First-principles data

Al₂(CN₂)₃ (C2/m) was studied in PBE, where its ΔEf equals -0.36 eV atom⁻¹.
Within r2SCAN, LiReMn₂H₆ (Fm-3m) is found to have a ΔEf of -0.09 eV atom⁻¹.
BeSiB₂P₄ (I-4) was studied in PBE, where its ΔEf equals -0.34 eV atom⁻¹.
RbFeCl₄ (R3) was studied in r2SCAN+U+rVV10, where its ΔEf equals -1.45 eV atom⁻¹.
Within r2SCAN+U+rVV10, TiCl₃ (Fddd) is found to have a ΔEf of -1.90 eV atom⁻¹. Experiment gives TiCl3 (phase not stated) a formation enthalpy of -714.2 kJ/mol (298 K).
Within r2SCAN+rVV10, B2 CoGa (Pm-3m) is found to have a ΔEf of -0.21 eV atom⁻¹. Measurements on it find a formation enthalpy of -71 kJ/mol (B2).
MnPdGa₄ (P4₂/mmc) was studied in r2SCAN, where its ΔEf equals -0.28 eV atom⁻¹.
Within r2SCAN+D4, Li₃MoCl₆ (Cm) is found to have a ΔEf of -1.72 eV atom⁻¹.
Within HSE06, CaAl₂S₄ (I-4) is found to have a ΔEf of -1.53 eV atom⁻¹.
CoTeCl (P6₃/mmc) was studied in r2SCAN+rVV10, where its ΔEf equals -0.47 eV atom⁻¹.
Within r2SCAN+U, Cs2Os2Mo6O27 (P-3) is found to have a ΔEf of -1.76 eV atom⁻¹.
Within r2SCAN, K₂CuNiF₆ (I4/mmm) is found to have a ΔEf of -2.50 eV atom⁻¹.
PbHg3Br5 (I4/mmm) was studied in r2SCAN+rVV10, where its ΔEf equals -0.63 eV atom⁻¹.
Within PBE, Li₂NiO₃ (C2/m) is found to have a ΔEf of -1.46 eV atom⁻¹.
LiClO₄ (F-43m) was studied in HSE06, where its ΔEf equals -0.55 eV atom⁻¹. Measurements on LiClO4 (Pnma) find a formation enthalpy of -380.7 kJ/mol (298 K).
Within r2SCAN, LiOsO₂F₂ (Pnc2) is found to have a ΔEf of -1.94 eV atom⁻¹.
Within r2SCAN, RbTiCuAs₂ (I-4m2) is found to have a ΔEf of -0.76 eV atom⁻¹.
KCl₃ (Pccm) was studied in r2SCAN, where its ΔEf equals -1.17 eV atom⁻¹.
SrCoOSe (P6₃mc) was studied in r2SCAN+rVV10, where its ΔEf equals -1.77 eV atom⁻¹.
FeReF₇ (P1) was studied in r2SCAN+U, where its ΔEf equals -2.31 eV atom⁻¹.
Within r2SCAN, Cu₂MnCl₄ (Cmmm) is found to have a ΔEf of -0.99 eV atom⁻¹.
Within r2SCAN+U, Y₂MnRuO₇ (Imma) is found to have a ΔEf of -2.74 eV atom⁻¹.
V4RhPtB4 (Pmmm) was studied in r2SCAN, where its ΔEf equals -0.71 eV atom⁻¹.
Within PBE, Li₆Y₃Si₅ (Immm) is found to have a ΔEf of -0.46 eV atom⁻¹.
Within r2SCAN+D4, Li6AcSb3 (R-3m) is found to have a ΔEf of -0.89 eV atom⁻¹.
Within r2SCAN+U, Rb₂VNF₅ (I4/mmm) is found to have a ΔEf of -2.67 eV atom⁻¹.
elpasolite K₂NaVF₆ was studied in r2SCAN, where its ΔEf equals -3.22 eV atom⁻¹.
Within r2SCAN+rVV10, LaYOSe₂ (P2₁/m) is found to have a ΔEf of -2.89 eV atom⁻¹.
Within r2SCAN, ClF5 (Pnma) (no spin) is found to have a ΔEf of -0.67 eV atom⁻¹.
NdMgZn2 (Fm-3m) was studied in PBE, where its ΔEf equals -0.34 eV atom⁻¹.
Within r2SCAN, tetragonal perovskite SrSnO₃ is found to have a ΔEf of -2.48 eV atom⁻¹.
Rb2CuPtO4 (Cmmm) was studied in r2SCAN, where its ΔEf equals -1.02 eV atom⁻¹.